[transition-state theory on RPBE//r2SCAN+rVV10] Si(111), with one F on each top Si atom, etch step (*Si)2SiF2 + Br2(g) → (*Si)SiBrF2 + *SiBr (Br2 breaking the Si-Si back bond; once the site has reacted with 1 F2), 1.15 nm² cell (remark: r2SCAN+rVV10 missed its lab check on barriers; a lower path may exist; an adsorbed atom starts beneath the surface): log10 of the rate of crossing the barrier in s⁻¹ (from the gas at 1 Torr, per free site, 25 °C) = -17.7, log10 of the rate of crossing the barrier in s⁻¹ (from the gas at 1 Torr, per free site, 250 °C) = -9.2, log10 of the rate of crossing the barrier in s⁻¹ (from the gas at 1 Torr, per free site, 600 °C) = -4.5